Relaxed structures from a DFT study of Ge on Si's site near the interface of SiO2 on Si0.75Ge0.25(001) strained to Si

They can include metastable forms and reference structures, such as a clean host or a free molecule. Learned potentials proposed many of the starting structures, and made any amorphous part.

A periodic cell (Ge21H6O69Si112, charge -1, net moment 1 μB), relaxed in r2SCAN:
208
Lattice="10.8886 0 0 0 10.8886 0 0.5327 0.1803 30.2467" pbc="T T T"
O 2.831 8.211 0.142
O 8.346 2.72 0.243
Si 4.418 4.126 0.65
Si 1.675 7.119 0.605
Si 3.951 9.328 0.64
Si 1.301 1.304 0.728
Si 7.27 1.579 0.773
Si 7.472 7.392 0.776
Si 9.158 9.112 0.758
Si 9.454 3.789 0.851
Si 2.828 5.428 1.851
Si 5.594 8.217 1.949
Si 2.842 0.049 1.975
Si 8.338 5.533 1.977
Si 0.109 8.214 1.974
Si 5.7 2.781 2.06
Si 8.307 10.858 2.1
Si 0.061 2.623 2.189
Si 4.229 1.417 3.326
Si 1.521 4.082 3.323
Si 4.217 6.792 3.263
Si 1.488 9.562 3.348
Si 7.018 4.161 3.405
Si 9.715 6.818 3.382
Si 6.87 9.56 3.413
Si 9.624 1.291 3.526
Si 2.892 2.77 4.705
Ge 5.543 5.455 4.744
Si 2.885 8.181 4.65
Si 8.313 8.196 4.703
Si 8.322 2.767 4.78
Ge 0.149 5.414 4.762
Ge 0.135 10.828 4.842
Ge 5.517 10.915 4.788
Ge 1.551 6.842 6.13
Ge 6.962 6.851 6.146
Si 4.163 9.503 6.141
Ge 1.537 1.405 6.151
Ge 6.942 1.418 6.176
Si 4.202 4.084 6.156
Si 9.672 4.061 6.183
Si 9.62 9.481 6.189
Si 5.552 2.761 7.546
Si 2.879 5.444 7.535
Si 8.312 5.427 7.518
Si 5.548 8.197 7.522
Si 11.01 8.156 7.524
Si 2.854 10.87 7.527
Si 8.3 10.885 7.537
Si 11.02 2.727 7.553
Si 4.191 1.382 8.865
Si 9.641 1.372 8.907
Si 1.524 4.068 8.886
Si 6.959 4.081 8.893
Si 4.209 6.833 8.901
Si 9.658 6.795 8.873
Si 1.488 9.512 8.88
Si 6.926 9.534 8.886
Si 8.301 8.16 10.205
Si 2.884 2.735 10.26
Si 8.305 2.743 10.281
Ge 5.572 5.431 10.28
Ge 11.007 5.399 10.259
Si 2.855 8.197 10.263
Ge 5.527 10.905 10.26
Ge 10.991 10.851 10.284
Si 9.595 9.461 11.641
Ge 1.529 1.37 11.668
Ge 6.899 1.41 11.698
Si 4.218 4.058 11.686
Si 9.659 4.059 11.694
Ge 1.52 6.788 11.667
Ge 6.983 6.829 11.681
Si 4.167 9.561 11.674
Si 11.034 2.717 13.04
Si 10.932 8.092 12.998
Si 5.562 8.229 12.982
Si 8.227 10.808 12.98
Si 5.531 2.773 13.148
Si 2.911 5.417 13.059
Si 8.339 5.426 13.08
Si 2.852 10.893 13.113
Si 9.606 1.279 14.241
Si 1.415 9.423 14.299
Si 1.548 4.054 14.406
Si 4.279 6.872 14.35
Si 6.882 9.514 14.425
Si 4.172 1.407 14.535
Si 6.98 4.127 14.479
Si 9.645 6.791 14.495
Si 10.891 10.738 15.577
Si 8.364 2.643 15.682
Si 2.814 8.147 15.665
Ge 11.079 5.402 15.832
Ge 5.777 5.723 15.828
Si 8.273 8.205 15.81
Si 3.018 2.955 15.922
Ge 5.56 10.905 15.882
O 1.071 0.856 16.313
Si 10.065 3.59 16.978
Si 7.264 1.166 17.123
Si 4.213 4.575 17.052
Si 1.839 6.57 17.093
Si 3.951 9.591 17.08
Si 9.398 9.77 17.091
Si 0.812 1.99 17.441
O 2.317 2.613 17.432
Ge 6.934 7.163 17.502
O 3.041 5.585 17.613
O 8.339 10.918 17.62
H 3.019 10.507 17.796
H 9.618 3.924 18.342
O 4.987 3.957 18.348
O 6.767 1.988 18.447
O 1.25 7.265 18.45
O 9.945 9.085 18.49
Si 5.334 8.555 18.603
O 0.342 1.211 18.784
Si 6.282 3.381 19.106
O 7.51 4.444 19.163
O 9.593 6.269 19.183
Ge 10.645 7.663 19.214
Si 7.986 5.99 19.379
O 5.914 9.855 19.453
O 4.758 7.527 19.761
Si 10.922 1.245 20.363
O 5.814 3.096 20.613
O 9.328 1.179 20.709
O 11.095 8.114 20.83
O 0.647 2.622 20.916
O 4.63 0.78 21.044
O 7.742 6.324 20.97
Si 5.633 10.407 20.954
O 0.705 10.798 21.012
O 3.235 2.966 21.274
Si 4.566 7.666 21.366
Si 4.695 2.338 21.486
O 1.579 4.987 21.634
O 7.037 10.896 21.563
O 3.038 7.283 21.724
Si 10.948 9.476 21.695
Si 8.587 0.275 21.844
Si 1.759 3.367 21.81
O 4.947 9.19 21.787
O 9.36 9.742 21.915
O 5.512 6.657 22.194
Si 7.012 6.106 22.407
Si 2.318 6.098 22.552
O 6.991 4.546 22.867
O 5.203 2.531 23.015
O 0.791 9.245 23.112
O 8.712 1.022 23.264
O 1.485 2.863 23.318
O 3.454 5.268 23.354
O 7.689 6.965 23.604
O 1.331 6.728 23.657
Si 6.199 3.511 23.842
H 1.943 3.271 24.06
Si 0.654 8.079 24.223
O 10.001 7.752 24.472
Si 8.091 1.232 24.734
O 7.193 2.579 24.709
O 5.336 4.393 24.891
Si 3.913 5.146 24.888
Si 8.57 7.223 24.939
O 7.204 10.812 25.144
O 2.748 4.229 25.553
O 4.041 6.603 25.561
O 1.326 8.562 25.59
O 9.335 1.459 25.741
O 8.723 5.822 25.75
O 7.952 8.374 25.907
O 5.442 8.852 25.951
H 2.801 10.574 26.034
Si 6.889 9.575 26.157
O 0.768 2.709 26.399
Si 4.552 7.683 26.66
Si 2.139 9.436 26.684
Si 10.163 2.252 26.876
Si 2.043 3.587 26.862
O 9.36 3.624 27.214
Si 8.979 5.205 27.23
O 3.265 8.426 27.306
O 3.133 2.637 27.575
O 5.302 4.173 27.652
O 6.938 10.208 27.651
O 1.642 4.804 27.831
O 5.418 6.851 27.755
O 1.115 9.998 27.8
O 10.199 6.047 27.914
O 5.384 1.466 27.971
O 10.349 1.204 28.1
O 7.615 5.38 28.067
Si 4.583 2.84 28.258
Si 6.032 5.464 28.34
Si 6.168 0.256 28.731
Si 0.589 5.559 28.799
Si 11.03 10.796 28.819
O 9.929 9.767 29.418
O 1.39 6.766 29.51
O 5.118 10.215 29.539
H 7.716 7.336 29.587
O 7.238 0.964 29.701
O 4.435 3.139 29.841
O 10.916 4.485 29.854
O 5.77 5.386 29.939
H 2.357 2.431 29.986
O 0.964 0.386 30.115

A periodic cell (Ge21H6O69Si112), relaxed in r2SCAN:
208
Lattice="10.8886 0 0 0 10.8886 0 0.5327 0.1803 30.2467" pbc="T T T"
O 2.824 8.195 0.147
O 8.333 2.713 0.25
Si 4.396 4.117 0.637
Si 1.664 7.104 0.594
Si 3.943 9.319 0.623
Si 1.279 1.27 0.695
Si 9.145 9.098 0.738
Si 7.252 1.57 0.759
Si 9.449 3.777 0.844
Si 7.458 7.373 0.755
Si 2.814 5.417 1.846
Si 5.588 8.201 1.934
Si 2.83 0.038 1.959
Si 5.681 2.768 2.045
Si 8.326 5.522 1.966
Si 0.1 8.203 1.959
Si 8.296 10.848 2.082
Si 0.059 2.602 2.173
Si 4.22 1.398 3.316
Si 1.51 4.067 3.313
Si 4.212 6.773 3.251
Si 1.477 9.55 3.334
Si 7.003 4.145 3.389
Si 9.709 6.803 3.369
Si 6.861 9.548 3.398
Si 9.622 1.268 3.508
Si 2.88 8.168 4.641
Si 2.886 2.756 4.702
Ge 5.54 5.442 4.734
Si 8.307 8.185 4.7
Si 8.32 2.748 4.765
Ge 0.149 5.406 4.752
Ge 0.132 10.813 4.833
Ge 5.517 10.906 4.777
Ge 1.529 1.389 6.137
Si 4.203 4.071 6.148
Ge 1.551 6.827 6.117
Ge 6.954 6.835 6.129
Si 4.164 9.494 6.125
Ge 6.944 1.402 6.164
Si 9.672 4.051 6.164
Si 9.623 9.467 6.184
Si 0.138 2.718 7.543
Si 5.563 2.749 7.538
Si 2.882 5.44 7.531
Si 8.313 5.423 7.5
Si 0.133 8.142 7.522
Si 5.554 8.187 7.51
Si 2.855 10.865 7.514
Si 8.306 10.878 7.536
Si 4.198 1.368 8.853
Si 9.655 1.362 8.904
Si 1.527 4.058 8.88
Si 6.966 4.08 8.884
Si 4.22 6.825 8.896
Si 9.668 6.772 8.862
Si 1.496 9.507 8.876
Si 6.928 9.521 8.879
Si 8.315 8.146 10.194
Si 2.897 2.725 10.251
Si 8.319 2.744 10.275
Ge 5.589 5.433 10.275
Ge 11.011 5.382 10.261
Si 2.868 8.193 10.265
Ge 5.535 10.897 10.252
Ge 11.016 10.854 10.284
Ge 1.516 6.783 11.647
Si 9.606 9.464 11.617
Ge 1.557 1.361 11.674
Ge 6.898 1.417 11.669
Si 9.681 4.033 11.71
Si 4.231 4.058 11.668
Ge 7.012 6.811 11.677
Si 4.187 9.556 11.679
Si 8.237 10.831 12.941
Si 2.906 5.41 13.03
Si 10.941 8.097 12.982
Si 5.604 8.224 12.972
Si 11.065 2.685 13.068
Si 5.551 2.775 13.136
Si 8.354 5.402 13.092
Si 2.884 10.902 13.136
Si 9.617 1.237 14.257
Si 4.298 6.846 14.29
Si 1.438 9.407 14.29
Si 1.581 4.044 14.416
Si 6.915 9.552 14.395
Si 7.008 4.081 14.495
Si 9.68 6.772 14.48
Si 4.217 1.431 14.561
Si 2.86 8.124 15.604
Si 10.908 10.689 15.607
Si 8.408 2.599 15.721
Si 8.319 8.233 15.749
Ge 11.126 5.411 15.821
Ge 5.751 5.684 15.775
Ge 5.623 10.926 15.9
Si 3.052 2.972 15.971
O 1.006 0.911 16.284
Si 10.083 3.635 16.984
Si 3.829 9.734 16.966
Si 4.227 4.607 17.118
Si 1.859 6.62 17.081
Si 7.357 1.114 17.216
Ge 6.653 7.437 17.242
Si 9.47 9.667 17.166
O 2.321 2.591 17.447
Si 0.796 2.016 17.451
H 2.832 10.709 17.465
O 3.044 5.628 17.659
O 8.41 10.821 17.737
H 9.615 3.99 18.331
O 1.17 7.467 18.272
O 5.091 4.012 18.366
O 6.866 2.027 18.476
Si 5.123 8.76 18.546
O 11.201 1.211 18.775
O 7.226 7.039 18.927
Ge 10.47 7.966 18.882
O 9.694 6.357 19.133
Si 6.384 3.43 19.151
O 7.614 4.486 19.226
O 5.841 9.991 19.373
Si 8.191 5.971 19.636
O 4.572 7.712 19.669
Si 10.941 1.395 20.364
O 11.021 8.433 20.499
O 5.875 3.099 20.637
O 9.353 1.372 20.733
O 0.708 2.804 20.761
Si 5.658 10.486 20.913
O 4.6 0.808 21.06
O 0.718 10.999 21.098
O 3.285 3.045 21.235
O 8.149 6.097 21.258
Si 4.656 7.718 21.293
O 7.06 0.17 21.431
Si 4.714 2.369 21.489
O 1.692 5.111 21.565
Si 10.924 9.604 21.592
Si 1.806 3.489 21.724
Si 8.587 0.426 21.817
O 3.162 7.386 21.808
O 5.13 9.204 21.76
O 5.678 6.623 21.894
O 9.346 9.89 21.866
Si 7.083 6.059 22.472
Si 2.404 6.174 22.55
O 5.181 2.521 23.035
O 6.94 4.534 23.001
O 0.749 9.195 22.975
O 1.447 2.964 23.207
O 8.649 1.117 23.268
O 3.525 5.315 23.349
O 1.37 6.749 23.644
O 7.556 6.985 23.719
Si 6.139 3.477 23.927
H 1.872 3.344 23.983
Si 0.621 8.09 24.141
O 9.971 7.728 24.398
Si 8.052 1.229 24.756
O 7.112 2.543 24.813
Si 3.876 5.141 24.906
O 5.251 4.319 24.982
Si 8.561 7.229 24.964
O 7.209 10.77 25.124
O 2.65 4.259 25.509
O 1.27 8.641 25.503
O 4.024 6.588 25.593
O 9.299 1.445 25.763
O 8.749 5.822 25.762
O 7.994 8.377 25.969
O 5.455 8.825 25.962
H 2.768 10.617 26.014
Si 6.897 9.557 26.163
O 0.726 2.698 26.398
Si 2.097 9.464 26.624
Si 4.524 7.689 26.668
Si 1.998 3.592 26.83
Si 10.126 2.248 26.889
O 9.331 3.622 27.245
Si 8.957 5.205 27.243
O 3.218 8.451 27.254
O 3.112 2.659 27.533
O 6.923 10.225 27.645
O 5.277 4.189 27.672
O 1.609 4.8 27.818
O 5.361 6.871 27.802
O 1.074 9.998 27.763
O 5.349 1.475 27.978
O 10.162 6.044 27.959
O 10.32 1.208 28.125
O 7.581 5.404 28.058
Si 4.548 2.853 28.245
Si 6.002 5.482 28.348
Si 6.143 0.263 28.716
Si 0.572 5.549 28.798
Si 11.002 10.78 28.799
O 9.903 9.744 29.402
O 1.382 6.755 29.508
O 5.104 10.211 29.531
H 7.71 7.324 29.566
O 7.215 0.964 29.695
O 4.383 3.145 29.834
H 2.326 2.381 29.935
O 10.931 4.47 29.868
O 5.763 5.382 29.956
O 0.938 0.334 30.115

A periodic cell (Ge21H6O69Si112), relaxed in r2SCAN:
208
Lattice="10.8886 0 0 0 10.8886 0 0.5327 0.1803 30.2467" pbc="T T T"
O 2.823 8.195 0.155
O 8.338 2.705 0.251
Si 4.409 4.112 0.636
Si 1.664 7.099 0.596
Si 3.944 9.317 0.63
Si 1.285 1.283 0.716
Si 9.148 9.099 0.748
Si 7.258 1.562 0.762
Si 9.449 3.779 0.839
Si 7.458 7.374 0.76
Si 2.82 5.413 1.846
Si 5.588 8.201 1.944
Si 2.833 0.038 1.968
Si 8.327 5.522 1.969
Si 0.102 8.199 1.966
Si 5.689 2.766 2.051
Si 8.299 10.846 2.095
Si 0.057 2.614 2.183
Si 4.222 1.401 3.323
Si 1.511 4.073 3.323
Si 4.212 6.773 3.259
Si 1.477 9.551 3.341
Si 7.006 4.146 3.396
Si 9.707 6.803 3.376
Si 6.86 9.549 3.409
Si 9.622 1.275 3.517
Si 2.885 2.757 4.71
Ge 5.541 5.443 4.743
Si 2.878 8.169 4.651
Si 8.305 8.184 4.71
Si 8.319 2.752 4.778
Ge 0.147 5.41 4.763
Ge 0.132 10.817 4.839
Ge 5.515 10.908 4.788
Ge 1.528 1.391 6.149
Ge 1.545 6.833 6.129
Ge 6.953 6.835 6.144
Si 4.162 9.496 6.138
Ge 6.938 1.407 6.174
Si 4.2 4.074 6.156
Si 9.67 4.055 6.178
Si 9.618 9.474 6.19
Si 5.556 2.753 7.549
Si 2.877 5.443 7.538
Si 8.311 5.425 7.521
Si 5.551 8.189 7.526
Si 11.014 8.151 7.531
Si 2.852 10.868 7.531
Si 8.3 10.883 7.543
Si 0.134 2.72 7.556
Si 4.193 1.375 8.87
Si 9.645 1.365 8.916
Si 1.522 4.065 8.891
Si 6.956 4.078 8.901
Si 4.213 6.825 8.909
Si 9.662 6.785 8.879
Si 1.485 9.511 8.89
Si 6.923 9.531 8.891
Si 8.305 8.158 10.213
Si 2.888 2.733 10.267
Si 8.307 2.74 10.294
Ge 5.579 5.433 10.292
Ge 11.013 5.398 10.27
Si 2.858 8.194 10.275
Ge 5.532 10.904 10.269
Ge 11 10.855 10.298
Si 9.601 9.464 11.646
Ge 1.537 1.371 11.679
Ge 6.899 1.407 11.705
Si 4.223 4.06 11.693
Si 9.665 4.059 11.704
Ge 1.521 6.786 11.675
Ge 6.989 6.827 11.691
Si 4.175 9.559 11.683
Si 10.94 8.094 13.01
Si 5.573 8.229 12.995
Si 8.231 10.814 12.99
Si 11.044 2.716 13.054
Si 2.916 5.423 13.07
Si 8.346 5.43 13.094
Si 2.86 10.897 13.126
Si 5.542 2.775 13.16
Si 9.612 1.281 14.254
Si 1.422 9.426 14.311
Si 1.554 4.059 14.42
Si 4.288 6.873 14.363
Si 6.891 9.517 14.438
Si 4.182 1.408 14.549
Si 6.987 4.132 14.493
Si 9.654 6.792 14.51
Si 10.902 10.744 15.592
Si 8.374 2.648 15.696
Si 2.823 8.15 15.674
Ge 11.088 5.406 15.847
Ge 5.787 5.728 15.842
Si 8.283 8.21 15.824
Si 3.027 2.958 15.937
Ge 5.571 10.907 15.896
O 1.083 0.874 16.307
Si 10.075 3.593 16.994
Si 7.273 1.17 17.136
Si 4.222 4.579 17.066
Si 1.848 6.577 17.107
Si 3.958 9.595 17.088
Si 9.411 9.774 17.109
O 2.326 2.617 17.442
Si 0.822 1.99 17.454
Ge 6.945 7.167 17.514
O 3.049 5.591 17.62
O 8.35 10.923 17.626
H 3.022 10.514 17.792
H 9.625 3.932 18.354
O 4.997 3.96 18.356
O 6.772 1.991 18.453
O 1.256 7.274 18.456
O 9.954 9.085 18.5
Si 5.34 8.559 18.614
O 0.346 1.195 18.782
Si 6.291 3.383 19.12
O 7.52 4.445 19.162
O 9.602 6.273 19.186
Ge 10.655 7.667 19.233
Si 7.998 5.988 19.391
O 5.919 9.862 19.454
O 4.763 7.527 19.763
Si 10.929 1.245 20.366
O 5.822 3.098 20.623
O 9.336 1.182 20.712
O 11.106 8.118 20.845
O 0.657 2.631 20.893
O 4.634 0.782 21.044
O 7.747 6.322 20.976
Si 5.638 10.411 20.959
O 0.714 10.803 21.022
O 3.24 2.971 21.269
Si 4.57 7.667 21.371
Si 4.696 2.339 21.491
O 1.584 4.994 21.622
O 7.044 10.9 21.56
O 3.041 7.289 21.725
Si 10.955 9.482 21.709
Si 8.593 0.279 21.847
Si 1.762 3.373 21.799
O 4.957 9.19 21.787
O 9.366 9.747 21.919
O 5.514 6.652 22.193
Si 7.013 6.101 22.412
Si 2.318 6.101 22.549
O 6.992 4.541 22.872
O 5.2 2.53 23.021
O 0.793 9.249 23.128
O 8.711 1.026 23.267
O 1.476 2.867 23.303
O 3.453 5.266 23.35
O 7.687 6.962 23.608
O 1.331 6.727 23.654
Si 6.197 3.508 23.848
H 1.939 3.267 24.047
Si 0.653 8.073 24.228
O 10 7.747 24.475
Si 8.082 1.225 24.734
O 7.187 2.575 24.718
O 5.334 4.394 24.894
Si 3.908 5.14 24.884
Si 8.57 7.217 24.94
O 7.195 10.802 25.137
O 2.743 4.215 25.545
O 4.025 6.593 25.568
O 1.322 8.547 25.603
O 9.321 1.442 25.751
O 8.719 5.813 25.751
O 7.95 8.365 25.91
O 5.436 8.84 25.946
H 2.789 10.569 26.043
Si 6.883 9.563 26.147
O 0.758 2.695 26.392
Si 4.544 7.675 26.658
Si 2.135 9.426 26.688
Si 2.034 3.574 26.847
Si 10.155 2.24 26.875
O 9.357 3.614 27.222
Si 8.97 5.193 27.226
O 3.265 8.422 27.315
O 3.118 2.625 27.573
O 6.929 10.196 27.645
O 5.29 4.162 27.653
O 1.631 4.792 27.82
O 5.41 6.843 27.757
O 1.113 9.982 27.815
O 10.183 6.037 27.923
O 5.372 1.456 27.973
O 10.347 1.197 28.107
O 7.606 5.365 28.069
Si 4.569 2.829 28.251
Si 6.022 5.454 28.332
Si 6.159 0.243 28.719
Si 0.581 5.544 28.787
Si 11.018 10.782 28.816
O 9.911 9.752 29.414
O 1.382 6.75 29.507
O 5.112 10.203 29.537
H 7.709 7.323 29.572
O 7.229 0.945 29.698
O 4.417 3.126 29.839
O 10.919 4.471 29.854
O 5.761 5.375 29.937
H 2.341 2.398 29.964
O 0.932 0.359 30.135

A periodic cell (Ge21H6O69Si112), relaxed in r2SCAN:
208
Lattice="10.8886 0 0 0 10.8886 0 0.5327 0.1803 30.2467" pbc="T T T"
O 2.827 8.199 0.146
O 8.335 2.71 0.241
Si 4.412 4.114 0.611
Si 1.667 7.104 0.58
Si 3.952 9.319 0.611
Si 1.28 1.285 0.691
Si 7.259 1.56 0.742
Si 7.454 7.377 0.749
Si 9.146 9.098 0.734
Si 9.441 3.786 0.832
Si 2.823 5.416 1.827
Si 2.834 0.044 1.943
Si 5.586 8.204 1.934
Si 5.686 2.765 2.029
Si 8.317 5.526 1.961
Si 0.101 8.2 1.951
Si 8.299 10.848 2.08
Si 0.056 2.618 2.164
Si 4.206 6.777 3.246
Si 4.217 1.405 3.304
Si 1.508 4.079 3.304
Si 1.477 9.558 3.319
Si 6.996 4.148 3.381
Si 9.703 6.807 3.362
Si 6.857 9.554 3.395
Si 9.62 1.282 3.5
Si 2.872 8.178 4.636
Si 2.88 2.762 4.691
Ge 0.143 5.413 4.747
Ge 5.533 5.445 4.728
Si 8.3 8.188 4.695
Si 8.313 2.757 4.761
Ge 0.13 10.822 4.818
Ge 5.51 10.914 4.771
Ge 1.522 1.397 6.131
Si 4.19 4.079 6.14
Ge 1.534 6.844 6.113
Ge 6.944 6.839 6.127
Si 4.156 9.505 6.125
Ge 6.931 1.413 6.159
Si 9.662 4.061 6.165
Si 9.614 9.483 6.169
Si 11.016 2.723 7.539
Si 5.547 2.759 7.535
Si 8.299 5.43 7.507
Si 2.869 5.454 7.517
Si 5.545 8.195 7.509
Si 10.998 8.16 7.517
Si 2.845 10.878 7.517
Si 8.296 10.889 7.524
Si 4.183 1.387 8.861
Si 9.638 1.368 8.902
Si 1.508 4.081 8.865
Si 6.946 4.082 8.89
Si 4.206 6.83 8.891
Si 9.638 6.801 8.866
Si 1.478 9.517 8.871
Si 6.921 9.538 8.872
Si 2.881 2.767 10.247
Ge 10.991 5.408 10.242
Si 8.281 8.166 10.216
Ge 5.533 10.91 10.246
Si 8.297 2.741 10.28
Ge 5.569 5.441 10.281
Si 2.848 8.195 10.254
Ge 10.993 10.855 10.284
Ge 1.528 1.401 11.639
Ge 1.504 6.782 11.647
Si 9.595 9.465 11.64
Si 4.176 9.559 11.648
Ge 6.893 1.407 11.694
Si 4.213 4.082 11.696
Si 9.642 4.081 11.682
Ge 6.955 6.837 11.702
Si 11.014 2.73 13.017
Si 10.945 8.087 12.995
Si 5.522 8.228 13.018
Si 8.226 10.812 12.983
Si 5.545 2.792 13.147
Si 8.32 5.43 13.096
Si 2.894 5.451 13.073
Si 2.886 10.939 13.052
Si 9.584 1.325 14.235
Si 1.425 9.507 14.2
Si 1.577 4.014 14.392
Si 4.202 6.906 14.431
Si 6.901 9.485 14.422
Si 4.214 1.394 14.523
Si 6.946 4.156 14.52
Si 9.618 6.815 14.505
Si 10.891 10.766 15.498
Si 8.317 2.634 15.711
Si 2.834 8.407 15.676
Ge 10.911 5.214 15.764
Si 3.03 2.898 15.923
Ge 5.728 5.757 15.878
Si 8.254 8.187 15.852
Ge 5.637 10.917 15.857
O 1.102 0.814 16.289
O 1.824 7.689 16.833
Si 10.037 3.449 17.039
Si 9.498 9.733 17.038
Si 4.24 4.482 17.086
Si 1.668 6.142 17.115
Si 4.056 9.714 17.115
Si 7.311 1.108 17.15
O 2.312 2.582 17.42
Si 0.835 1.892 17.465
Ge 6.959 7.107 17.56
O 8.434 10.894 17.589
O 2.987 5.451 17.682
H 3.159 10.665 17.827
O 10.286 8.996 18.224
O 5.006 3.848 18.361
H 9.711 3.939 18.386
O 6.768 1.879 18.48
Si 5.383 8.557 18.621
O 0.412 1.118 18.81
O 7.562 4.334 19.04
Si 6.326 3.298 19.125
O 9.606 6.315 19.174
Si 8.076 5.858 19.38
O 5.943 9.871 19.443
Ge 9.469 8.214 19.715
O 4.754 7.545 19.758
Si 11.021 1.255 20.401
O 9.425 1.195 20.738
O 5.89 3.085 20.651
O 0.734 2.69 20.804
O 10.992 8.314 20.779
O 7.73 6.05 20.971
Si 5.74 10.389 20.971
O 4.742 0.764 21.091
O 0.844 10.903 21.156
O 3.31 2.943 21.279
Si 4.618 7.665 21.379
Si 4.766 2.321 21.531
O 1.687 5.013 21.548
O 7.175 10.827 21.524
Si 1.825 3.396 21.754
O 3.084 7.327 21.753
O 5.064 9.167 21.802
Si 11.069 9.552 21.797
Si 8.666 0.363 21.919
O 5.545 6.614 22.17
O 9.548 9.951 22.258
Si 7.026 6.02 22.42
Si 2.358 6.109 22.527
O 6.991 4.503 22.994
O 5.23 2.506 23.073
O 8.564 1.274 23.245
O 0.983 9.207 23.161
O 1.471 2.908 23.251
O 3.486 5.271 23.339
O 1.341 6.663 23.645
O 7.73 6.944 23.556
H 1.908 3.304 24.012
Si 6.17 3.492 23.955
Si 0.706 8.03 24.226
O 10.032 7.757 24.426
Si 8.045 1.274 24.765
O 7.104 2.584 24.912
Si 3.874 5.162 24.89
Si 8.606 7.217 24.888
O 5.277 4.388 24.96
O 7.223 10.792 25.105
O 2.683 4.257 25.529
O 3.997 6.617 25.571
O 9.326 1.44 25.742
O 8.754 5.819 25.719
O 1.328 8.437 25.651
O 7.972 8.357 25.866
O 5.459 8.832 25.927
H 2.733 10.533 25.971
Si 6.909 9.554 26.114
O 0.762 2.682 26.392
Si 4.554 7.687 26.653
Si 2.127 9.398 26.675
Si 2.031 3.575 26.836
Si 10.156 2.239 26.867
O 9.367 3.62 27.212
Si 8.987 5.202 27.196
O 3.299 8.459 27.329
O 3.145 2.632 27.527
O 6.948 10.193 27.615
O 5.326 4.153 27.653
O 5.416 6.84 27.745
O 1.641 4.766 27.846
O 1.113 9.979 27.801
O 10.202 6.042 27.899
O 5.378 1.446 27.966
O 7.626 5.387 28.043
O 10.341 1.195 28.103
Si 4.584 2.827 28.23
Si 6.043 5.457 28.315
Si 6.176 0.232 28.694
Si 0.585 5.548 28.777
Si 11.016 10.777 28.8
O 9.909 9.746 29.401
O 1.389 6.758 29.491
O 5.137 10.188 29.521
H 7.704 7.327 29.561
O 7.244 0.937 29.678
O 4.409 3.13 29.818
H 2.329 2.395 29.93
O 10.908 4.496 29.857
O 5.78 5.374 29.924
O 0.927 0.35 30.125
